We ran r²SCAN+rVV10 on the reaction O-H* + TiF4 → O-TiF3* + HF (first ligand exchange) on hydroxylated anatase TiO₂(001) with 4.7×10¹⁴ cm⁻² terminal OH groups (surface supercell of 1.28 nm²) and found that its zero-point energy correction to the adsorption energy before reaction is 0.06 eV and its ZPE correction to the reaction energy, separated reactants → separated products is -0.02 eV. We ran r²SCAN+rVV10 on the etch step H2O2(g) → H2O (near the surface, with no covalent bond to it) + O (on the site's neighbour Si and a further C), with the surface's Si-C parted (the first reaction of H2O2 near the C-Si back bond of (*Si)3CH) on H-covered 4H-SiC(000-1) with one adatom bound to each topmost C (in-plane cell area of 0.98 nm²) (remark: on the hexagonally stacked one of this polytype's two terraces) and found that its ZPE correction to the reactant adsorption energy is 0.03 eV and its ΔZPE of reaction, from isolated reactants to product is 0.10 eV. We ran r²SCAN+rVV10 on the reaction H2(g) + Cl* → H* + HCl(g) (exchange with a surface group; the molecule's H atom bonds to the surface group's Cl atom, and the rest of the molecule stays on the surface) at a surface Ga atom on otherwise unpassivated GaAs(110) surface (neighbouring As site occupied by H, cell area 1.35 nm²) and found that its zero-point energy correction to the adsorption energy before reaction is 0.07 eV and its ZPE correction to the reaction energy, separated reactants → separated products is 0.06 eV. We ran r²SCAN+rVV10 on the etch step (*Ge)(*Si)GeCl2 + HCl(g) → (*Ge)GeCl3 + *SiH (HCl breaking the Ge-Si back bond; once the site has reacted with 1 Cl2) on (100)-oriented Si₀.₅Ge₀.₅ with a 2×1 surface whose dimer atoms each carry one Cl (reacting Ge with initial Ge–Cl 2.18, 2.27 Å, Ge–Si 2.44 Å and Ge–Ge 2.52 Å, 2.44 Å bond cleaved, 1.22 nm² supercell) (remark: includes the strain of a crowded layer; one random arrangement of the alloy) and found that its ZPE correction to the reactant adsorption energy is 0.03 eV and its ΔZPE of reaction, from isolated reactants to product is 0.07 eV. When the reaction O-H* + NbF5 → O-NbF4* + HF (first ligand exchange) on hydroxylated α-Al₂O₃(0001) surface bearing 15.3 bridging OH per nm² (simulation cell of area 1.37 nm²) is calculated with r²SCAN+rVV10 (remark: includes a rearrangement of the surface; other bonds change too), the zero-point energy correction to the adsorption energy before reaction is 0.05 eV. When the reaction Si-H* + Mn(iPr-amd)2 → Si-Mn(iPr-amd)* + HiPr-amd (ligand exchange on a hydrogen-ended surface; iPr-amd = N,N'-diisopropylacetamidinato) on H-saturated Si(100)-(2×1) dimer surface, one H per dimer atom (surface supercell of 1.18 nm²) is calculated with r²SCAN+rVV10, the zero-point energy correction to the adsorption energy before reaction is -0.01 eV and the ZPE correction to the reaction energy, separated reactants → separated products is 0.13 eV. We ran r²SCAN+rVV10 on the reaction GeCl2(g) → GeCl2* (addition to dangling bonds; the Ge atom bridges the two sites) at two bonded surface atoms (bare Ge and bare Ge) on H-terminated Ge(110) except at the reaction site (surface supercell of 1.36 nm²) (remark: one of the step's bonds has already formed) and found that its zero-point energy correction to the adsorption energy before reaction is 0.02 eV. We ran r²SCAN+rVV10 on the reaction La-O-H* + SiH3(NiPr2) → La-O-SiH3* + HNiPr2 (next cycle's ligand exchange; following O-H* + LaCp3 → O-La(C5H5)2* + CpH and then O-La(C5H5)2* + H2O → O-La(C5H5)(OH)* + CpH and then O-La(C5H5)(OH)* + H2O → O-La(OH)2* + CpH; the grafted La is bonded to two O and two OH of the surface) on α-cristobalite SiO₂(101) at a hydroxyl coverage of 4.9 nm⁻² (one OH per silanol Si) (simulation cell of area 1.63 nm²) (remark: the reference surface relaxed to a lower form; the starting fragment isn't quite the equation's) and found that its zero-point energy correction to the adsorption energy before reaction is -0.01 eV and its ZPE correction to the reaction energy from separated reactants to separated products is 0.01 eV. We ran r²SCAN+rVV10 on the reaction W(NtBu)2(NMe2)2 → W(NtBu)2(NMe2)* + NMe2* (dissociative adsorption) on pristine TiN(100) surface (surface supercell of 1.16 nm²) and found that its zero-point energy correction to the adsorption energy before reaction is 0.04 eV and its ΔZPE of reaction (separated reactants → product) is 0.00 eV. We ran r²SCAN+rVV10 on the reaction Hf-N-H* + TiCl4 → Hf-N-TiCl3* + HCl (next cycle's ligand exchange; following N-H* + HfCl4 → N-HfCl3* + HCl and then N-HfCl3* + NH3 → N-HfCl2(NH2)* + HCl and then N-HfCl2(NH2)* + NH3 → N-HfCl(NH2)2* + HCl and then N-HfCl(NH2)2* + NH3 → N-Hf(NH2)3* + HCl; the grafted Hf is bonded to one N and two NH2 of the surface) on β-Si₃N₄(0001) terminated with 6.0 NH₂ and 6.0 NH groups per nm² (surface supercell of 1.50 nm²) and found that its zero-point energy correction to the adsorption energy before reaction is 0.06 eV and its ZPE correction to the reaction energy, separated reactants → separated products is -0.16 eV. When the reaction O-InMe2* + O3 → O-InMe(OOOMe)* (oxidant's insertion; following O-H* + InMe3 → O-InMe2* + CH4; the grafted In is bonded to one O and one OH of the surface) on hydroxylated bixbyite In2O3(111), with 3.4 bridging OH per nm² (1.78 nm² cell) is calculated with r²SCAN+rVV10 (remark: the surface has already gained unpaired spins), the zero-point energy correction to the adsorption energy before reaction is -0.03 eV. We ran r²SCAN+rVV10 on the ligand transfer F* + B(OCH3)3 → OCH3* + BF(OCH3)2, which hands OCH3 to a top La atom (originally bonded to 9 F) on LaF₃(0001) facet (cell area 1.33 nm²) and found that its zero-point correction to the adsorption energy before reaction is 0.04 eV. When the ligand transfer F* + TiCl4 → Cl* + TiFCl3, which hands Cl to a top Ga atom (originally bonded to 3 N and 3 F) on GaN(0001), with three F for every four top Ga atoms (1.40 nm² cell) is calculated with r²SCAN+rVV10 (remark: other bonds change too; the polar slab has an unscreened field), the zero-point correction to the adsorption energy before reaction is 0.02 eV and the ZPE correction to the reaction energy (separated reactants → separated products) is 0.02 eV. We ran r²SCAN+rVV10 on the reaction O-InMe(dmp)* + H2O → O-In(OH)(dmp)* + CH4 (co-reactant's ligand exchange; following O-H* + InMe2(dmp) → O-InMe(dmp)* + CH4; the grafted In is bonded to one O and one OH of the surface; dmp = 3-dimethylaminopropyl) on hydroxylated (0001) surface of wurtzite-type ZnO, bearing 5.6 bridging OH groups per square nanometre (surface supercell of 1.08 nm²) (remark: the polar slab has an unscreened field; the reference surface relaxed to a lower form) and found that its zero-point energy correction to the adsorption energy before reaction is 0.12 eV. We ran r²SCAN+rVV10 on the ligand transfer F* + AlCl(CH3)2 → CH3* + AlFCl(CH3), which hands CH3 to a top Sc atom (originally bonded to 5 F; already with 1 CH3 in place of as many F) on ScF3(100) at its fivefold site (1.62 nm² cell) and found that its zero-point correction to the adsorption energy before reaction is 0.06 eV. When the ligand transfer Cl* + CH3COOH → CH3COO* + HCl, which hands CH3COO to a top Cu atom (originally bonded to 3 Cl) on CuCl(110) facet (cell area 1.60 nm²) is calculated with r²SCAN+rVV10 (remark: the whole slab distorted, so it may not be the real surface), the zero-point correction to the adsorption energy before reaction is 0.02 eV.